Simulation summary

film of Ta3Bi on HfO2 / r²SCAN with HSE06 band edges (remark: a learned potential made the glass; doubtful) / ΦBp 4.11 eV
monolayer MoSSe (S side down) on NiTe2 / r²SCAN+rVV10 / unrelaxed interfacial cleavage energy 0.305 J/m² / vertical separation dz at the interface 3.41 angstrom / work function Φ of the contact 4.66 eV / change in vacuum level upon adsorption of the 2D material -0.559 eV
fcc Al(100) on a tetragonal AlInP2(001) [zincblende (100)] substrate, coincidence cell 4 / r²SCAN+rVV10 (remark: this method failed a lab check: work of separation) / ideal work of separation 1.19 J/m²
Aea2 Si2CN4(100) on P63mc MgTe(10-10) / r²SCAN+rVV10 / ideal work of separation 0.731 J/m² / minimum interfacial distance 2.07 angstrom / interfacial dipole -0.890 eV
fluorite-type NiSi2(110) on a triclinic In4Sn3O12(100) substrate / r²SCAN+rVV10 (remark: this method failed a lab check: work of separation) / ideal work of separation 1.34 J/m²
AuHf on amorphous SiO2 / r²SCAN with HSE06 band edges (remark: a learned potential made the glass; doubtful) / ΦBp 5.06 eV
orthorhombic SrCO3(101) on a monoclinic TaON(100) substrate / r²SCAN+rVV10 / ideal work of separation 1.00 J/m² / minimum interfacial distance 2.21 angstrom / interfacial dipole -1.80 eV
MAX-phase Ti2AlN(0001) on a fcc Cu(111) substrate, coincidence cell 3 / r²SCAN+rVV10 / ideal work of separation 4.31 J/m² / minimum interfacial distance 2.42 angstrom / Φ(Ti2AlN) − Φ(Cu) -0.0233 eV